At the r2SCAN molecular dynamics level, the recoil ejection of AlF from the surface of pristine Al(111) after an uptake of 4.8 F atoms nm⁻² (recoil of 5.486 eV along the outward normal given to the entire AlF group with the ligands it shares with neighbours, 8 Al–Al and 1 F–Al surface bonds, Al 4.36 Å beneath the top atom, cell area 0.83 nm², 0 K, one trajectory) shows a normal translational energy of AlF at t = 12.57 fs of 4.52 eV, a normal translational energy of AlF at t = 25 fs of 3.03 eV, a normal translational energy of AlF at t = 38.59 fs of 1.80 eV, a normal translational energy of AlF at t = 59.81 fs of 1.06 eV, a normal translational energy of AlF at t = 88.81 fs of 0.61 eV and a normal translational energy of AlF at t = 118.23 fs of 0.55 eV.